Computed values

amorphous InGaZnO4 of low density (5.53 g/cm³), O atom (bonded to 1 In, 2 Ga and 1 Zn; to 1 In and 2 Ga without the defect; 3.38 Å from the defect) at an O vacancy holding two H (charge +2; as one H on metal and a hydroxyl; the missing O was bonded to 1 Ga and 2 Zn; nearest metals Ga at 2.1 Å, Zn at 2.2 Å, Zn at 2.5 Å, Zn at 3.3 Å and Ga at 3.9 Å)
functional: r2SCAN
remark: not checked against measurements; a learned potential made the glass; without the cell's charged background, about 0.2 eV higher per unit of positive charge; with the core hole its sign may differ
initial-state O 1s binding-energy shift (relative to its element's mean in the defect-free film): 0.84 eV
initial-state O 1s binding-energy shift (relative to the same atom without the defect): 0.72 eV